1. unsupported 6-cation-layer (100) slab cleaved from ferroelectric o-ZrO₂ (Pca21), polar along c, bare 1×2 cell, Ce-doped (1 Ce for Zr per 51 Å² cell), dopants at the outermost cation layer: one-shot HSE06 on r²SCAN+rVV10 orbitals and geometries (remark: not checked against measurements) solution energy (taking up fluorite CeO2 and giving off monoclinic ZrO2) -0.319 eV per Ce